## orthorhombic PoTe (Cmcm)
r²SCAN, intrinsic part, bands filled at 300 K results
remark: two meshes differ by 35
spin Hall conductivity in r2SCAN with the spin along its own flow: 51 ħ/e S/cm

## orthorhombic W₅Mo (Cmmm)
r²SCAN, intrinsic part, bands filled at 300 K results
spin Hall conductivity in r2SCAN with the spin along its own flow: 117 ħ/e S/cm
spin Hall conductivity in r2SCAN: -854 ħ/e S/cm

## LaAu2Hg3 (P6/mmm)
r²SCAN, intrinsic part, bands filled at 300 K results
remark: two meshes differ by 30
spin Hall conductivity in r2SCAN with the spin along its own flow: 31 ħ/e S/cm

## tetragonal MgRu₂Ir₃ (P4mm)
r²SCAN, intrinsic part, bands filled at 300 K results
spin Hall conductivity in r2SCAN with the spin along its own flow: 571 ħ/e S/cm
spin Hall conductivity in r2SCAN: 1206 ħ/e S/cm

## hexagonal RaPtBi (P6̄m2)
r²SCAN, intrinsic part, bands filled at 300 K results
spin Hall conductivity in r2SCAN with the spin along its own flow: 571 ħ/e S/cm
spin Hall conductivity in r2SCAN: 455 ħ/e S/cm

## tetragonal ditantalum boride (I4/mcm)
r²SCAN, intrinsic part, bands filled at 300 K results
spin Hall conductivity in r2SCAN with the spin along its own flow: 16 ħ/e S/cm
spin Hall conductivity in r2SCAN: -839 ħ/e S/cm

## monoclinic Ti₃W (P2₁/m)
r²SCAN, intrinsic part, bands filled at 300 K results
spin Hall conductivity in r2SCAN with the spin along its own flow: 238 ħ/e S/cm
spin Hall conductivity in r2SCAN: -124 ħ/e S/cm

## tetragonal HfWTe (P4/nmm)
r²SCAN, intrinsic part, bands filled at 300 K results
spin Hall conductivity in r2SCAN with the spin along its own flow: 299 ħ/e S/cm
spin Hall conductivity in r2SCAN: -259 ħ/e S/cm

## tetragonal PaHf (P4/mmm)
r²SCAN, intrinsic part, bands filled at 300 K results
spin Hall conductivity in r2SCAN with the spin along its own flow: 236 ħ/e S/cm
spin Hall conductivity in r2SCAN: -1 ħ/e S/cm

## rhombohedral Nb₃O (R3̄c)
r²SCAN, intrinsic part, bands filled at 300 K results
spin Hall conductivity in r2SCAN with the spin along its own flow: 58 ħ/e S/cm
spin Hall conductivity in r2SCAN: -439 ħ/e S/cm

## tetragonal MgRu₂RhIr₂ (P4mm)
r²SCAN, intrinsic part, bands filled at 300 K results
spin Hall conductivity in r2SCAN with the spin along its own flow: 258 ħ/e S/cm
spin Hall conductivity in r2SCAN: 875 ħ/e S/cm

## hexagonal TiWC₂ (P6₃/mmc)
r²SCAN, intrinsic part, bands filled at 300 K results
remark: two meshes differ by 22
spin Hall conductivity in r2SCAN with the spin along its own flow: 43 ħ/e S/cm

## Ag4Pd4Au2Po4Te7 (R-3m)
r²SCAN, intrinsic part, bands filled at 300 K results
spin Hall conductivity in r2SCAN with the spin along its own flow: 359 ħ/e S/cm
spin Hall conductivity in r2SCAN: 719 ħ/e S/cm

## Ta6C3N (R3)
r²SCAN, intrinsic part, bands filled at 300 K results
spin Hall conductivity in r2SCAN with the spin along its own flow: 348 ħ/e S/cm
spin Hall conductivity in r2SCAN: -666 ħ/e S/cm

## BiPtSe (P213)
r²SCAN, intrinsic part, bands filled at 300 K results
remark: two meshes differ by 32
spin Hall conductivity in r2SCAN with the spin along its own flow: 48 ħ/e S/cm

## Hf8C3N4 (C2/m)
r²SCAN, intrinsic part, bands filled at 300 K results
spin Hall conductivity in r2SCAN with the spin along its own flow: 164 ħ/e S/cm
spin Hall conductivity in r2SCAN: -523 ħ/e S/cm

## tetragonal HfGeTe (P4/nmm)
r²SCAN, intrinsic part, bands filled at 300 K results
spin Hall conductivity in r2SCAN with the spin along its own flow: 178 ħ/e S/cm
spin Hall conductivity in r2SCAN: -243 ħ/e S/cm

## monoclinic Tl₂In (P2₁/m)
r²SCAN, intrinsic part, bands filled at 300 K results
spin Hall conductivity in r2SCAN with the spin along its own flow: 122 ħ/e S/cm
spin Hall conductivity in r2SCAN: -734 ħ/e S/cm

## IrIn3 (P42/mnm)
r²SCAN, intrinsic part, bands filled at 300 K results
spin Hall conductivity in r2SCAN with the spin along its own flow: 33 ħ/e S/cm
spin Hall conductivity in r2SCAN: -38 ħ/e S/cm

## PtHg (P4/mmm)
r²SCAN, intrinsic part, bands filled at 300 K results
remark: two meshes differ by 24
spin Hall conductivity in r2SCAN with the spin along its own flow: 20 ħ/e S/cm

## ThSb (Fm-3m)
r²SCAN, intrinsic part, bands filled at 300 K results
spin Hall conductivity in r2SCAN with the spin along its own flow: 0 ħ/e S/cm
spin Hall conductivity in r2SCAN: -185 ħ/e S/cm

## IrPd2Ag (R-3m)
r²SCAN, intrinsic part, bands filled at 300 K results
spin Hall conductivity in r2SCAN with the spin along its own flow: 440 ħ/e S/cm
spin Hall conductivity in r2SCAN: 674 ħ/e S/cm

## SrPtBi (P-6m2)
r²SCAN, intrinsic part, bands filled at 300 K results
spin Hall conductivity in r2SCAN with the spin along its own flow: 493 ħ/e S/cm
spin Hall conductivity in r2SCAN: 187 ħ/e S/cm

## Mg2IrAg (P4/mmm)
r²SCAN, intrinsic part, bands filled at 300 K results
spin Hall conductivity in r2SCAN with the spin along its own flow: 198 ħ/e S/cm
spin Hall conductivity in r2SCAN: 415 ħ/e S/cm

## orthorhombic NaAu₂Tl (Cmcm)
r²SCAN, intrinsic part, bands filled at 300 K results
spin Hall conductivity in r2SCAN with the spin along its own flow: 282 ħ/e S/cm
spin Hall conductivity in r2SCAN: 168 ħ/e S/cm

## cubic Bi₃Sb (Im3̄m)
r²SCAN, intrinsic part, bands filled at 300 K results
spin Hall conductivity in r2SCAN with the spin along its own flow: 0 ħ/e S/cm
spin Hall conductivity in r2SCAN: 551 ħ/e S/cm

## tetragonal Ta₄CoSi (P4/mbm)
r²SCAN, intrinsic part, bands filled at 300 K results
spin Hall conductivity in r2SCAN with the spin along its own flow: 203 ħ/e S/cm
spin Hall conductivity in r2SCAN: -427 ħ/e S/cm

## LiRu2Ir2Pd (P4/mmm)
r²SCAN, intrinsic part, bands filled at 300 K results
spin Hall conductivity in r2SCAN with the spin along its own flow: 325 ħ/e S/cm
spin Hall conductivity in r2SCAN: 888 ħ/e S/cm

## Pt2Cu (P-3m1)
r²SCAN, intrinsic part, bands filled at 300 K results
spin Hall conductivity in r2SCAN with the spin along its own flow: 137 ħ/e S/cm
spin Hall conductivity in r2SCAN: 1363 ħ/e S/cm